Simulation summary

C14H18Cu2N2O14 (P-1), (010) surface, ending in half a plane of H over HO (out of HO2N), CuO (out of CuCHO), O, HO, O (out of HO) and 2 C, from the bulk band edges / r2SCAN+rVV10 / ionization energy: 6.40 eV
Nd3NaGeS7 (P63, No. 173), (10-10) facet, terminated by a half layer of Na over S, from the bulk band edges / r2SCAN meta-GGA (remark: 4f levels left out) / ionization energy: 4.26 eV
barium copper sulfur fluoride (P4/nmm, No. 129), (100) facet, terminated by BaCuSF over BaCuSF, from the bulk band edges / HSE06 hybrid DFT / ionization energy: 3.68 eV
C12H24Br2FeN24O6 (P-1, No. 2), (1-10) facet, terminated by H (out of 3 H) over BrO, 2 H (out of 3 H) and H, from the bulk band edges / HSE06 hybrid DFT / ionization energy: 5.87 eV
Mo2MgO5 (Cmcm, No. 63), (001) facet, terminated by O over Mo, from the bulk band edges / HSE06 hybrid DFT / ionization energy: 5.57 eV
half-Heusler RuVSb, (111) facet, terminated by V over Ru, from the bulk band edges / r2SCAN meta-GGA / ionization energy: 4.08 eV
rhodium trifluoride (R-3c, No. 167), (01-12) facet, terminated by a half layer of F over F and Rh, from the bulk band edges / r2SCAN meta-GGA / ionization energy: 8.21 eV
ErNaCl4 (P2/c, No. 13), (100) facet, terminated by a half layer of Na over Cl, from the bulk band edges / HSE06 hybrid DFT (remark: 4f levels left out) / ionization energy: 7.58 eV
Al2SiTe (I-42d), (001) surface, ending in half a plane of Al over SiTe, from the bulk band edges / r2SCAN+rVV10 / ionization energy: 5.19 eV
scandium sesquisulfide (C2/m, No. 12), (131) facet, terminated by Sc2S3 over Sc2S3, from the bulk band edges / r2SCAN meta-GGA / ionization energy: 5.75 eV
wurtzite-derived cadmium germanium nitride, (100) facet, terminated by N over CdGe, from the bulk band edges / HSE06 hybrid DFT / ionization energy: 6.38 eV
pyromorphite (lead chlorophosphate), (10-12) facet, terminated by O (out of Pb2O) over O (out of Pb2O2), O, a half layer of Pb2P2O2, Pb2O (out of Pb2O2), 2 Pb (out of Pb2O) and O, from the bulk band edges / HSE06 hybrid DFT / ionization energy: 7.07 eV
Ti6Sr2O13 (C2/m, No. 12), (001) facet, terminated by O over Ti (out of SrTi) and O, from the bulk band edges / HSE06 hybrid DFT / ionization energy: 3.33 eV
Ca3CoIrO6 (R-3c), (01-12) surface, ending in O over CaCo, from the bulk band edges / HSE06 hybrid DFT / ionization energy: 5.22 eV
Sn3Ba4O10 (I4/mmm, No. 139), (105) facet, terminated by a half layer of Ba2O over O, from the bulk band edges / HSE06 hybrid DFT / ionization energy: 5.40 eV
strontium orthostannate (P42/ncm, No. 138), (100) facet, terminated by a half layer of O over O, from the bulk band edges / r2SCAN meta-GGA / ionization energy: 6.34 eV
MgZnO2 (P3m1), (11-20) surface, ending in MgZnO2 over MgZnO2, from the bulk band edges / r2SCAN meta-GGA / ionization energy: 5.77 eV
Ba3Ga2N4 (Pnna), (001) surface, ending in 3 Ba over 2 N, from the bulk band edges / r2SCAN meta-GGA / ionization energy: 2.06 eV
shandite-type SnInCo3S2, (0001) facet, terminated by S over Co3Sn, from the bulk band edges / HSE06 hybrid DFT / ionization energy: 5.95 eV
Cu6Zn3As4S12 (R3), (01-12) surface, ending in AsS over AsS and Cu, from the bulk band edges / HSE06 hybrid DFT / ionization energy: 5.75 eV
Sr4As2Te (Fd-3m, No. 227), (111) facet, terminated by a half layer of As over Te, from the bulk band edges / r2SCAN+rVV10 / ionization energy: 4.93 eV
Ru2SrO6 (P-31m, No. 162), (0001) facet, terminated by a half layer of Sr over 3 O, from the bulk band edges / HSE06 hybrid DFT / ionization energy: 4.65 eV
AlTlI4 (P21/c, No. 14), (010) facet, terminated by I (out of AlI2) over I, AlI (out of AlI2) and I, from the bulk band edges / r2SCAN+rVV10 / ionization energy: 6.62 eV
BiAl2As (I-42d, No. 122), (110) facet, terminated by Al over BiAs, from the bulk band edges / r2SCAN+rVV10 / ionization energy: 4.92 eV
ZnCaSbF (P4/nmm, No. 129), (101) facet, terminated by Ca over ZnF, from the bulk band edges / r2SCAN meta-GGA / ionization energy: 3.06 eV
ScYN2 (R-3m, No. 166), (10-14) facet, terminated by ScYN2 over ScYN2, from the bulk band edges / r2SCAN meta-GGA / ionization energy: 3.49 eV
PtCa2O4 (Pbam, No. 55), (010) facet, terminated by Ca over O, from the bulk band edges / r2SCAN meta-GGA / ionization energy: 3.92 eV
Al2SbP (I-42d), (101) surface, ending in half a plane of Sb over Al, from the bulk band edges / r2SCAN+rVV10 / ionization energy: 5.26 eV
lithium sodium carbonate (P1, No. 1), (001) facet, terminated by Li over Li and O, from the bulk band edges / r2SCAN meta-GGA / ionization energy: 5.44 eV
La2OSeF2 (R-3m, No. 166), (0001) facet, terminated by F over F and La, from the bulk band edges / HSE06 hybrid DFT / ionization energy: 5.41 eV
AlInCu2Se3S (P1, No. 1), (100) facet, terminated by Se over In, Se and Al, from the bulk band edges / HSE06 hybrid DFT / ionization energy: 5.83 eV
NbAgRb2S4 (Fddd, No. 70), (010) facet, terminated by 2 S over Rb2AgNb, from the bulk band edges / r2SCAN+rVV10 / ionization energy: 5.63 eV